Task: estimate the r²SCAN+rVV10 result for the (110) facet of CuHg8Cd3Te12 (copper mercury cadmium telluride) in P1.
Answer: surface energy 0.34 J m-2

Q: What does r²SCANh give for MnSc7V8O32 (manganese scandium vanadium oxide) in P1 (remark: the magnetic order is undecided)?
A: The largest atomic magnetic moment is 3.36 μB and the magnetization is 0.09 T.

Q: What does r²SCANh give for AuScS2 (gold scandium sulfide) in R-3m?
A: The calculated bandgap is 2.06 eV.

Q: What does r²SCAN+rVV10 give for Na3YBr6 (sodium yttrium bromide) in P2_1/c?
A: The V/N is 28.7 Å³ per atom.